DFT results

rev-vdW-DF2 run on zincblende GaSb (F-43m, #216) finished: bulk modulus = 43 GPa; vs experiment: bulk modulus = 56 GPa (polycrystal, 298 K)
SevenNet-l3i5 (machine-learned potential) run on Mg3LaZr2 (P4/mmm, #123) finished: volume = 25 Å³ per atom
DFT-r2SCAN run on TiSi (Cmmm, #65) finished: lattice constant a = 3.655 Å, lattice constant b = 4.133 Å, lattice constant c = 3.805 Å, density = 4.388 g/cm³, mean distance to the nearest neighbour = 2.638 Å; vs experiment: TiSi (orthorhombic, Pnma): density = 4.34 g/cm³ (printed as specific gravity)
DFT (LDA) run on SnGe3Se4 (I4/mmm) finished: computed band gap = 0.0 eV
DFT-r2SCAN run on CrTi2HfN4 (R3m), at 8 GPa finished: magnetic moment = 0.3 μB per atom
DFT-r2SCAN run on NaScTe2 (R-3m, #166) finished: lattice constant a = 4.235 Å, lattice constant c = 22.36 Å, density = 4.635 g/cm³, mean distance to the nearest neighbour = 3.015 Å
rVV10 run on C18H12N2Se2 (P-1, #2) finished: density of states within about 0.4 eV of the Fermi level = 0.070 states/eV per atom
HSE03 run on V2Mo3 (R-3m) finished: density of states within about 0.2 eV of the Fermi level = 0.510 states/eV per atom
vdW-DF-cx run on Ta3Ti2W3 (Immm, #71), under uniaxial strain of -0.8% in the [001] direction finished: density of states within about 0.2 eV of the Fermi level = 1.096 states/eV per atom
DFT-r2SCAN run on Ca3HfRh8 (P3m1, #156) finished: density of states within about 0.4 eV of the Fermi level = 0.755 states/eV per atom
DFT (LDA) run on W2Pb2S5Se3 (P3m1, #156), at 2 GPa finished: density of states within about 0.4 eV of the Fermi level = 0.443 states/eV per atom
DFT-PBEsol run on NbV3Mo2Si2 (Pmm2, #25), under uniaxial strain of +1% in the [010] direction finished: density of states within about 0.2 eV of the Fermi level = 0.684 states/eV per atom, energy relative to the unstrained cell = 1.610 meV/atom, uniaxial stress, positive in tension = 3.566 GPa
DFT-PBEsol run on V2Ru3Ir3 (R-3m) finished: density of states within about 0.2 eV of the Fermi level = 0.774 states/eV per atom
SevenNet-l3i5 (machine-learned potential) run on hexagonal Co3N, (10-10) in-plane biaxial strain of +0.8% finished: volume = 10 Å³ per atom
TM run on SrMg6Al2 (P4/mmm), +0.75% biaxial strain in the (001) plane finished: volume = 24 Å³ per atom
DFT-r2SCAN run on MgHfZrAg (P4mm, #99) finished: formation energy = -0.1 eV per atom